r2SCAN+rVV10 gives a 5-layer stack of BN in Ab Ba Ac Ba Ab stacking (site letters run upward through the stack, cations lowercase and anions uppercase) a lattice constant (fixed at the lone layer's) of 2.498 Å.
rev-vdW-DF2//r2SCAN+rVV10 gives the reaction PH2(tBu) → PH2* + tBu* (opening one of the surface's Si-Si bonds; PH2(tBu) = (tert-butyl)phosphine) on H-passivated Si(100)-2×1 with each dimer atom bonded to one H (1.18 nm² supercell) (remark: not checked against measurements) a reaction energy (from the separated reactants to the adsorbed products, with the surface annealed) of -0.18 eV.
ωB97X-D3(BJ) predicts that the gas-phase reaction MoF6 + Si(CH3)(OSiH3)3 → Mo(CH3)F5 + SiF(OSiH3)3 (second reactant: a molecular model of a methyl; surface modeled: a low-k organosilicate) has a reaction entropy at 298 K and 1 bar of 19.1 J/(mol K) and a zero-point contribution to the reaction enthalpy of 2.6 kJ/mol.
RPBE on rescaled rev-vdW-DF2 geometries gives atomic nitrogen incorporated interstitially just below the (110)-oriented W surface (3 N* per cell, areal density 5.3 nm⁻², weakest-binding one moved to its minimum-energy site 2.15–4.3 Å under the surface, other N* staying adsorbed) (remark: the same calculation in rev-vdW-DF2 missed its lab check on pure metals) an energy relative to N on the surface of 2.90 eV.
HSE06-D3(BJ)//r2SCAN+rVV10 gives the reaction H* + H* → H2(g) (recombinative desorption) at the two atoms of one dimer (Si-H and Si-H) on hydrogen-covered silicon (001)-2×1 surface with a single subsurface arsenic atom immediately under the reacting site (2.36 nm² surface cell) (remark: not checked against measurements; its electronic state is in doubt) a reaction energy (to the separated products) of 1.22 eV, a reaction energy (to the adsorbed products, before desorption) of 1.16 eV and a desorption energy of the gaseous product of 0.06 eV.
r2SCAN+rVV10 predicts that the reaction O-ZnEt* + O3 → O-Zn(CH2CH2-OOOH)* (oxidant's insertion; following O-H* + ZnEt2 → O-ZnEt* + C2H6; the grafted Zn is bonded to one O and one OH of the surface) on hydroxylated wurtzite ZnO(0001), with 5.6 bridging OH per nm² (1.08 nm² cell) (remark: not checked against measurements; a higher saddle may lie on the way; a spin crossing wasn't calculated; an electron probably moves on adsorption; its electronic state is in doubt; one determinant describes ozone poorly; the polar slab has an unscreened field; the surface has already gained unpaired spins) has an activation barrier (from the adsorbed state) of 1.14 eV.
scalar-relativistic LDA gives an isolated pair of neutral Be and Ir atoms (lowest electronic state found, relative to the separate atoms) (remark: not checked against measurements; lacks spin-orbit coupling, which matters here) an interaction energy (1.3 Å apart) of 4.392 eV, an interaction energy (1.4 Å apart) of 0.641 eV, an interaction energy (1.5 Å apart) of -1.694 eV and an interaction energy (1.6 Å apart) of -3.085 eV.
r2SCAN on HSE06 geometries gives the $\mathrm{Vac_{Ge}}$ defect in rutile germanium oxide (P4$_2$/mnm, tetragonal) (charge -2, spin 1, about Ci symmetry, nucleus: Ge with 6 O at 1.77 to 1.95 Å, 3.5 Å from the atom with the most spin, mean of 2 alike) (remark: the isotropic part lacks core polarization) an isotropic ⁷³Ge hyperfine coupling a of 1.08 MHz and an axial ⁷³Ge hyperfine coupling b (A∥ = a + 2b) of -0.03 MHz.